- amorphous Al2O3 with 7.2 OH per 100 Å² of surface, reaction C4H12NSi* + H2 → C4H13NSi + H* at a full inhibitor layer of bis(dimethylamino)dimethylsilane (bound by SiMe2(NMe2)2 + H* → SiC4H12N* + C2H7N; 1.8 per nm²), surface cell area 1.11 nm²: r2SCAN+rVV10 (remark: this method missed its lab check on layers' densities and losses; one patch of a glass that a learned potential made; the slab has a lower form) E_a from the adsorbed state 2.56 eV, saddle-point energy relative to the isolated reactants 2.46 eV, reaction energy to the adsorbed products, relative to the separated reactants 1.44 eV, overall energy change of reaction from isolated reactants to isolated products 2.18 eV, reaction energy between isolated reactants and isolated products, surface annealed 2.03 eV, ΔE_des (gaseous product) 0.74 eV
- amorphous SiO2 with 4.1×10¹⁴ OH/cm², reaction OH* + aniline → NHPh* + H2O (surface group's replacement), 1.45 nm² supercell: rev-vdW-DF2//r2SCAN+rVV10 (remark: not checked against measurements; a higher saddle may lie on the way; one patch of a glass that a learned potential made) activation barrier from the adsorbed state 1.54 eV, energy of the transition state above the separated reactants 0.51 eV, reverse barrier from the adsorbed products 0.62 eV, energetic span of the reaction path, desorption included (largest rise from any state to a later one) 1.54 eV
- aqueous conversion of [MoO(HO2)(O2)2(H2O)]⁻ (roughly pentagonal bipyramidal, singlet, ligand bound by 5 O, protonated at O) to [MoO(HO2)(O2)2]⁻ (pentagonal pyramidal, singlet, ligand bound by 5 O, protonated at O), balanced by liquid water; ligand, in any protonation state: peroxide: r2SCAN-D4/SMD//B3LYP-D4 with no outer waters (remark: not checked against measurements) standard Gibbs energy change (ΔG°, 25 °C) -6.0 kJ/mol
- magnesium- and oxygen-doped cubic rocksalt AlN (2.08% of cation sites and 2.08% of anion sites, respectively), unstressed, disorder represented by a single Al47MgN47O quasirandom cell: r²SCAN (remark: not checked against measurements) a 4.043 Å
- CH3(ads) on Mo(321): rev-vdW-DF2 closest C(ads)–Mo(surf) contact 2.23 Å, longest C-H bond length in the adsorbate 1.13 Å
- gas-phase reaction TaI5 + H2O → TaI4(OH) + HI: PBE0-D3(BJ) (remark: not checked against measurements) heat of reaction at 298 K (ΔH, negative if exothermic) -2.4 kJ/mol, entropy of reaction, ΔS_rxn (T = 298 K, P = 1 bar) 17 J/(mol K)
- the gas-phase dissociation LaEtCl2⁻ → LaCl2⁻ + C2H5: ωB97M-V//ωB97X-D3(BJ) (remark: not checked against measurements) D(0 K) 2.41 eV
- silicon, carbon-bismuth pair (C_Si–Bi_Si), charge 0, C3v symmetry, local vibrational mode: the only one, 2-fold degenerate: HSE06 at r2SCAN's lattice harmonic wavenumber for a supercell of 64 lattice sites with single-k-point sampling 710 1/cm